DFT results

[r2SCAN meta-GGA] Pt4Ag5 (Cm) (remark: metallic, and in good metals electrons carry most of the heat): bulk over shear modulus = 3.41, longitudinal sound speed = 3.84 km/s, transverse sound speed = 1.76 km/s, mean sound speed = 1.99 km/s, Debye temperature = 234 K, minimum lattice thermal conductivity = 0.64 W/(m K)